First-principles data

crystal	symmetry	case	functional	remark	result
α-cristobalite SiO2(101) slab with 4.9 single Si–OH groups per square nanometer of surface	-	reaction Ta-O-H* + SiCl4 → Ta-O-SiCl3* + HCl (next cycle's ligand exchange; following O-H* + TaCl5 → O-TaCl4* + HCl and then O-TaCl4* + H2O → O-TaCl3(OH)* + HCl and then O-TaCl3(OH)* + H2O → O-TaCl2(OH)2* + HCl and then O-TaCl2(OH)2* + H2O → O-TaCl(OH)3* + HCl and then O-TaCl(OH)3* + H2O → O-Ta(OH)4* + HCl; the grafted Ta is bonded to one O and one OH of the surface), 1.63 nm² cell	HSE06-D3(BJ)//r2SCAN+rVV10	r2SCAN+rVV10 missed its lab check on barriers	activation energy from the adsorbed state 0.60 eV; transition-state energy relative to the separated reactants -0.05 eV; reverse reaction barrier, measured from an intermediate 1.30 eV; overall kinetic barrier (largest E_later − E_earlier over all pairs of states, counting desorption) 0.87 eV
interstitial H near the interface of SiO2 on relaxed Si0.25Ge0.75(001)	-	0.6 Å into the Si0.25Ge0.75 from interface 2, bonded to 2 Si at charge +1, bonded to 1 Si at charge -1	TASK	one site in one model; its rebonding leaves an atom further out short of a bond; the same calculation in HSE06 missed its lab check	Hubbard U of the defect level, U_eff, with q = 0 as the middle charge state -0.55 eV
aluminium nitride (AlN)	-	Zr–Zr complex (Zr_Al–Zr_Al), charge -1, spin 1/2, about Cs symmetry, nucleus: N with 3 Al at 1.83 to 1.87 Å and 1 Zr at 2.12 Å, 2.12 Å from the atom with the most spin, mean of 2 alike	r2SCAN on HSE06 geometries	-	¹⁴N nuclear quadrupole coupling constant -0.88 MHz; Voronoi atomic spin population ρ 0.038 electrons
a-In-Ga-O (cation ratio In:Ga = 1:1)	-	Ga atom (bonded to 4 O at 1.82 to 1.91 Å) (the 2nd highest in coupling of 3 such), defect-free, quenched sample 6	HSE06 on r2SCAN geometries	such values missed their lab check; a learned potential made the glass	⁷¹Ga quadrupole coupling C_Q (eQV_zz/h) 12.9 MHz
nitrided GeO2 on (001) germanium	-	Ge dangling bond (backed by three Ge) (charge 0; spin moment 1 μB; 0.9 Å into the Ge from the interface; nearest its centre are Ge at 0.0 Å, Ge at 2.5 Å and Ge at 2.5 Å) in a stack	PBEsol on HSE06 geometries	atoms' shifts narrowly missed their lab check; one small model of the interface	defect-induced O 1s BE shift without final-state effects (mean of 2 atoms 4.1 Å from the defect center) -0.01 eV
I atom transfer from adsorbed AlClI to the Al-terminated Ni2Al3(10-11) surface, leaving AlCl*	-	-	harmonic transition-state theory on RPBE//rev-vdW-DF2	-	log10 k_fwd (s⁻¹) at 200 °C 10.4; log10 k_fwd (s⁻¹) at 300 °C 10.7; log10 k_fwd (s⁻¹) at 400 °C 10.9; log₁₀(k_−1/s⁻¹), reverse step, per site with θ = 1 for each reacting adsorbate, T = 300 °C 4.6
c-diindium trioxide	-	Mg at the In position (Mg_In), on the In site with 6 O neighbours at a mean 2.19 Å, net spin 1 μB at charge 0 and 0 μB at charge -1, in a metastable form at charge -1	DFT-r2SCAN	the same atoms are lower as another defect; such values missed their lab check	1D effective phonon energy ħΩ, charge 0, 0/-1 CCD 23 meV; structural relaxation energy of the q = -1 state from the atomic positions of the q = 0 state 0.88 eV; Huang–Rhys factor in charge state -1, starting from the geometry of charge state 0 20; 1D effective phonon energy ħΩ, charge -1, 0/-1 CCD 39 meV
gaseous CuH(hfac)	-	name: (hexafluoroacetylacetonato)hydridocopper	binary-encounter-Bethe (BEB) theory on G0W0 levels//ωB97X-D3(BJ)	not checked against measurements	σ_max (total electron-impact ionization) 21.1 Å²; electron impact energy at maximum σ_ion 112 eV
metallic silver (Ag)	Fm-3m, no. 225	Ca_Ag at the (111) CTB	r2SCAN (VASP)	-	defect relaxation volume away from the fault, in the bulk-like region 5.4 Å^3
the aqueous cleavage of the Si-O bond of SiF3-OTi(OH)3 (a cluster model of a silicate of Ti) by HF2⁻	-	3 further explicit waters, etchant at 1 mol/L, associative path	B3LYP-D4/C-PCM	this method missed its lab check; the metal has fewer neighbors than in many solids, so may react far more easily than its film; the metal may hold too few waters; forms with a further bridge, which can be much lower, were left out	rise in G at 25 °C evaluated between the same two points as the ωB97M-V barrier 40.8 kJ mol⁻¹
a-In-Zn-O (cation ratio In:Zn = 2:1)	-	O atom (bonded to 2 In and 1 Zn; to 2 In and 2 Zn without the defect; 3.11 Å from the defect) at an O vacancy (charge +2; the missing O was bonded to 3 In; nearest metals In at 2.3 Å, In at 2.3 Å, In at 2.4 Å, Zn at 3.1 Å and In at 3.6 Å)	LAK on r2SCAN geometries	such values missed their lab check; a learned potential made the glass	¹⁷O quadrupole coupling constant (C_Q) 3.45 MHz
aqueous oxidation of the Ge-Ge bond of Ge(OGeH3)2(GeH3)-GeH3 (a cluster model of germanium under its native oxide) by peracetic acid	-	3 further explicit waters, etchant at 1 mol/L, multistep oxidation	ωB97M-V/SMD//B3LYP-D4	this method missed its lab check; probably too high, as this functional overestimates saddles with a long O-O bond; ωB97M-V's barriers for Ge and SiGe are far above those from measured etch rates	in vacuo electronic energy contribution to the free energy of activation at 25 °C 33.8 kJ mol⁻¹; implicit solvation contribution to the free energy barrier at 25 °C 4.9 kJ mol⁻¹; ZPE contribution to ΔG‡ at 25 °C 0.4 kJ mol⁻¹; thermal contribution to the activation enthalpy (excluding zero-point energy) at 25 °C 1.7 kJ mol⁻¹; −TΔS contribution to ΔG‡ at 25 °C 56.7 kJ mol⁻¹
monoclinic HfO2	P21/c	Ca on Hf's site next to a vacancy of O, in its lowest form at each charge	DD-r2SCAN	not checked against measurements	trace of the relaxation volume tensor for q = -1, EF at the VBM 6.7 Å^3; relaxation volume of the defect with charge -1, electron chemical potential at the CBM 5.5 Å^3
the gas-phase reaction Al(CH3CH(CH3)O)(CH3)2 + Si(OH)2(OSiH3)2 → Al(OSi(OH)(OSiH3)2)(CH3)2 + CH3CH(CH3)OH	-	second reactant: a molecular model of a geminal silanol; surface modeled: silica	PBE0-D3(BJ)//ωB97X-D3(BJ)	not checked against measurements; the pair has a much lower bound form, so the molecule may stay on the site instead; the new group bends back onto the metal, which a surface may not allow	enthalpy of reaction at 298 K -41.5 kJ mol⁻¹
gas-phase dissociative electron attachment e⁻ + Sc(tBu)Cl2 → Sc(tBu)Cl⁻ (rearranged) + Cl	-	-	PBE0-D3(BJ)//ωB97X-D3(BJ)	not checked against measurements	thermochemical threshold Eth(0 K) 4.44 eV
a-Hf2Si2O5N2	-	reaction Si-N + H2 → Si-H + H-N of one molecule with one Si-N bond, at one 1.68 Å bond picked for a low transition state, with the attacked Si bonded to 2 O and 2 N, and the leaving N to 2 Si and 1 Hf at angles of 121° and 128° to the bond	transition-state theory on r2SCAN+rVV10	not checked against measurements; a learned potential made the glass; other bonds change too; may be several orders of magnitude too high; the search is unsure in glasses with a metal; includes the molecule's move from another atom, where it may react more easily; the attacked bond doesn't fully break; no tunnelling or back reaction	common logarithm of the rate constant in s⁻¹ at T = 25 °C, given a molecule neighboring the bond -7.0
corundum (aluminum(III) oxide)	-	Cr at the Al position (Cr_Al), charge +1, spin 1, about C1 symmetry, nucleus: O with 1 Cr at 1.85 Å and 3 Al at 1.89 to 2.03 Å, 1.85 Å from the atom with the most spin	PBEsol on HSE06 geometries	-	isotropic part of the ¹⁷O hyperfine tensor 2.81 MHz; anisotropic part b of the ¹⁷O hyperfine interaction (A∥ = a_iso + 2b) -3.45 MHz; e²qQ/h for ¹⁷O -2.50 MHz; Voronoi atomic spin population ρ 0.023 electrons
antipolar o-HfO2 (Pbca) with 6.25% of cation sites occupied by La and 6.25% by Nb	-	clamped to the polar phase's (001) plane at -2% biaxial strain, in its own lowest orientation, one quasi-random Hf28La2Nb2O64 cell	DFT (LDA)	not checked against measurements	ΔE vs. polar Pca21 film -46.3 meV per formula unit
gaseous RhCp(NCMe)	-	name: (acetonitrile)(cyclopentadienyl)rhodium	r2SCAN-D4//ωB97X-D3(BJ)	-	electronic energy of the triplet state with respect to the singlet state 0.46 eV
rutile TiO2, clean (110) surface	-	ordered monolayer of the sulfonic acid C18H38O3S (R-SO3H → RSO3* + H*, R = octadecyl, H* on a surface anion), 2.61 molecules per nm², 1 per cell	rev-vdW-DF2	not checked against measurements; sensitive to the slab's thickness	monolayer formation energy per molecule from the uncoated substrate and the vapor (negative values favorable) -3.55 eV; grafting energy per unit area from the vapour onto the ungrafted surface (negative = favourable) -9.3 eV/nm²
AlClI2* → AlI2* + Cl* on Al/Cu-terminated η2-CuAl(001) (axes b < c < a)	-	-	RPBE//rev-vdW-DF2	-	transition-state energy relative to the adsorbed reactant 0.48 eV; transition-state energy referenced to the vapour-phase reactant -0.97 eV
gas-phase ligand exchange Ni(Me-amd)2 + SiH2Cl2 → Ni(Me-amd)Cl + SiH2ClN(C(CH3)(NCH3))(CH3)	-	Me-amd: N,N'-dimethylacetamidinate	PW6B95-D3(BJ)//ωB97X-D3(BJ)	not checked against measurements	H(TS) − H(separated reactants) at 298 K for triplet step 2 of 2 -12.0 kJ mol⁻¹
adsorbed Cl atom on the Si-terminated NbSi2(10-12) surface precovered with 13.7 O atoms/nm²	-	1.53 nm² cell	optB88-vdW//rev-vdW-DF2	the same calculation in rev-vdW-DF2 missed its lab check on clean surfaces; the surface itself rearranges; the layer rearranges into a lower form than its reference; the layer has a lower arrangement that the search missed; may include a further rebuilding of the surface	energy of adsorption (negative = exothermic) -4.45 eV
gas-phase proton-transfer reaction TiCl3F + HF → TiCl2F2 + HCl	-	-	ωB97X-D3(BJ)	-	new Ti–F bond length in the first product 1.74 Å; BO_Mayer(Ti–F) of the new bond in product 1 1.02; q_Hirshfeld(Ti) in product 1 0.63 e; length of the new hydrogen–chlorine bond in the second reaction product 1.28 Å; H–Cl Mayer bond order in the second product (new bond) 0.99
reaction AlCpI* → AlI* + (Cp)* on Al-terminated NiAl(100)	-	-	RPBE//rev-vdW-DF2	this method puts whole depositions too far uphill; an adsorbate's ring lies on the surface, and has nearly left its metal	reaction energy E_rxn, non-interacting separate adsorbates -1.21 eV
adsorbate-free InP(110)	-	etch step *PH2 + *PH → *P + PH3(g) (PH3 forming from PH2 and a neighbouring PH; once the site has reacted with 3 HF), 1.47 nm² cell	ωB97M-V//r2SCAN+rVV10	not checked against measurements; a higher saddle may lie on the way; the initial surface may have a lower form; the reference surface relaxed to a lower form; the saddle covers only a later part of the step; the saddle covers only part of the step	reverse barrier height referenced to the adsorbed products 0.67 eV
the gas-phase protolysis SiBr(OH)3 + H2O → Si(OH)4 + HBr	-	-	r2SCAN-D4//ωB97X-D3(BJ)	the same calculation in ωB97M-V missed its lab check on activation energies	ΔH‡(298 K) relative to separated reactants on the singlet surface 40.0 kJ mol⁻¹
mono-H-terminated Ge(111), one H per top-layer Ge	-	etch step (*Ge)3GeBr + Br(g) → (*Ge)2GeBr2 + *Ge• (Br• breaking the Ge-Ge back bond), 1.25 nm² cell	r2SCAN+rVV10	this method missed its lab check on barriers; a barrierless path may exist; its electronic state is in doubt; semilocal DFT tends to lower or remove radicals' barriers; the products lie above the transition state; the saddle covers only part of the step; the saddle may be that of another motion	barrier height measured from the initial state of the reaction path 0.13 eV; effective barrier, defined as the largest rise from any state to a later state 0.30 eV
4H-carborundum	P63mc, no. 186	Ga at the Si position paired with vanadium at the Si position, in its lowest form at each charge	DFT-HSE06	not checked against measurements	lowest principal elastic dipole moment at charge -1 and EF = Ev (positive sign: defect expands the lattice) 9.9 eV; median eigenvalue of Pij for q = -1 and EF = Ev (positive = lattice expansion) 11.5 eV; P_max(q = -1, EF = E_VBM), largest eigenvalue of the elastic dipole tensor (positive = expansion) 14.7 eV
decomposition of surface-bound SiHCl3 to surface-bound SiCl3 and H on Si-terminated IrSi(011) (b < a < c) bearing an Si precoverage of 7.6 per nm²	-	1.57 nm² cell	harmonic transition-state theory on optB88-vdW//rev-vdW-DF2	the same calculation in rev-vdW-DF2 missed its lab check on clean surfaces' barriers; may be too fast, as any rise to the separated fragments isn't counted	log10 k_fwd (s⁻¹) at 200 °C 9.7; log10 k_fwd (s⁻¹) at 300 °C 10.1; log10 k_fwd (s⁻¹) at 400 °C 10.4; log10 of the reactive sticking probability at 300 °C -1.4
zincblende SiGe	-	Co at the Si position (Co_Si), an ordered alloy, charge -1, spin 1, about Cs symmetry, nucleus: Si with 4 Ge at 2.39 to 2.41 Å, 3.93 Å from the atom with the most spin, mean of 4 alike	r2SCAN on HSE06 geometries	the isotropic part lacks core polarization	Si-29 contact hyperfine constant -10.6 MHz; axial spin-dipolar term b of the ²⁹Si A-tensor (A∥ = a_iso + 2b) -1.32 MHz
H3PO4 attack on a Si(OH)F2-OSiH3 cluster representing SiO2 with Si–O bond rupture in aqueous medium	-	2 further explicit waters, etchant at 1 mol/L, associative path	B3LYP-D4/C-PCM	this method missed its lab check	rise in G at 25 °C evaluated between the same two points as the ωB97M-V barrier 45.2 kJ mol⁻¹